Computed values

[DFT-PBEsol] fluorite-type PtAl2 [Fm-3m], (110) surface, 12.5 Å film: electron work function = 4.60 eV
[DFT-PBEsol] Ni2TlS2 [I4/mmm], neutral antisite Tl on the Ni sublattice, 25-atom host supercell: density of electronic states g(E) within roughly 0.4 eV on either side of the Fermi level = 0.784 states/eV per atom